Task: estimate the r2SCAN, of the electrons alone, at long wavelengths result for KNa2O4P [Pmn2_1].
Answer: Δn 0.001 and refraction index 1.502